Computed values

DFT (r2SCAN) predicts that lutetium stannate (Lu2Sn2O7) (space group #227) has a phonon thermal conductivity κph in the direction where it is highest, from the Boltzmann equation with r2SCAN at 300 K of 2.27 W/m-K.